DFT results

La3Rh4Ga4 (space group Immm) was studied in r²SCAN, where its formation energy from the elements equals -0.86 eV per atom.

PbGe2SSe2 (space group Imm2) (under 2 GPa) was studied in r²SCAN, where its cell parameter a equals 3.931 Å, its lattice parameter b equals 5.705 Å, its cell parameter along the c axis equals 12.70 Å, its calculated density equals 6.324 g/cm3, its average nearest-neighbor distance ⟨dNN⟩ equals 2.660 Å and its shortest S nearest-neighbour distance equals 2.754 Å.